Computed values

According to rev-vdW-DF2, the elementary step Al(CH3)2Br* + * → Al(CH3)2* + Br* on Mo(111) (remark: this method puts whole depositions too far uphill) has a Δ_rE for separately adsorbed species of -0.26 eV.

According to rev-vdW-DF2, the reaction Ta((CH3)3CN)(N(CH3)2)2* → Ta(N(CH3)2)2* + (CH3)3CN* on N-terminated ε-TaN(10-11) (remark: this method puts whole depositions too far uphill) has a Δ_rE for separately adsorbed species of 0.00 eV.

At the ωB97M-V//r²SCAN+rVV10 level, the reaction PhSH → SPh* + H* (by S-H scission, opening one of the surface's Si-O bonds; PhSH = benzenethiol) on methylated a-SiO2 representing SiOCH, with surface densities of 2.8 nm⁻² for Si-CH3 and 1.4 nm⁻² for OH (surface cell area 1.45 nm²) (remark: not checked against measurements; one patch of a glass that a learned potential made; the slab may have a lower form) shows a reaction energy to the adsorbed products, relative to the separated reactants of -1.25 eV.

According to HSE06-D3(BJ)//r²SCAN+rVV10, the reaction O-H* + AlMe2(OiPr) → O-AlMe2* + iPrOH (AlMe2(OiPr) = isopropoxodimethylaluminium) at a full inhibitor layer of acetylacetone (enol) (bound by Hacac + OH* → C5H7O2* + H2O; 3.6 per nm²), less one molecule per cell, on amorphous Al2O3 with 7.2 OH per nm² (1.11 nm² cell) (remark: not checked against measurements; one patch of a glass that a learned potential made; the slab has a lower form) has a ΔE_rxn (separated reactants → separated products) of -0.98 eV.

At the rev-vdW-DF2//r²SCAN+rVV10 level, the reaction O-H* + HfCpCl3 → O-HfCl3* + CpH (HfCpCl3 = trichloro(cyclopentadienyl)hafnium) at a full inhibitor layer of bis(dimethylamino)dimethylsilane (bound by SiMe2(NMe2)2 + H* → SiC4H12N* + C2H7N; 1.7 per nm²), less one molecule per cell, on amorphous HfO2 with 6.7 OH per nm² (1.19 nm² cell) (remark: not checked against measurements; one patch of a glass that a learned potential made; other bonds change too) shows a ΔE_rxn (separated reactants → separated products) of -0.53 eV.

At the RPBE//rev-vdW-DF2 level, MoO(OH)Cl2* → MoOCl2* + OH* on Si-terminated tetragonal MoSi2(112) (remark: this method puts whole depositions too far uphill) shows a Δ_rE for separately adsorbed species of -0.80 eV.

According to optB88-vdW//r²SCAN+rVV10, the reaction Cl* + MoO2Cl2 → MoO2Cl3* (bound by one of its O in the place of that Cl) on 2×1-reconstructed Si(100) with both atoms of each dimer terminated by one Cl apiece (surface cell area 1.18 nm²) (remark: not checked against measurements) has a reaction energy to the adsorbed products, relative to the separated reactants of -0.44 eV.

At the optB88-vdW//r²SCAN+rVV10 level, the reaction [C4H7O]* + Ru(tmm)(CO)3 → [C4H7O]Ru(tmm)(CO)2* + CO (Ru(tmm)(CO)3 = tricarbonyl(trimethylenemethane)ruthenium) at a full inhibitor layer of butanal (bound by butanal → C4H7O* + ½ H2; 3.8 per nm²), less one molecule per cell, on bare Ru(0001) (1.57 nm² cell) (remark: not checked against measurements; the separated products may be too high) shows a ΔE_rxn (separated reactants → separated products) of 0.04 eV.